{"compound": "LaGaAl3", "space_group": "I4mm", "method": "PET-MAD-S 1.6 (machine-learned potential)", "minimum optical phonon frequency ω_min at the Γ point (imaginary modes negative) [cm-1]": 85.81}
{"compound": "Zr4AgGa", "space_group": "I422", "system": "-2.4% axial strain along [100] at fixed cross-section", "method": "PBEsol", "minimum optical phonon frequency ω_min at the Γ point (imaginary modes negative) [cm-1]": 96.05}
{"compound": "Sr4SnTe5", "space_group": "I4/mmm", "method": "PBEsol", "minimum optical phonon frequency ω_min at the Γ point (imaginary modes negative) [cm-1]": -50.26}
{"compound": "Sr3CdS4", "space_group": "Pm-3m", "method": "rev-vdW-DF2", "minimum optical phonon frequency ω_min at the Γ point (imaginary modes negative) [cm-1]": -65.82}